Computed values

formula, symmetry, system, functional, remark, smallest ruthenium–ruthenium separation at maximum stress between atoms that were neighbours at zero strain [Å], d_max(Ru–Ru) at peak stress over the neighbour pairs of the undeformed lattice [Å]
cubic ruthenium metal, "Fm3̄m, no. 225", "under a constant hydrostatic pressure of 8 GPa, in shear on (111) along [11-2], other stresses relaxed, stress and strain counted from the hydrostatic state", r2SCAN, past the first instability in r2SCAN, 2.6, 2.95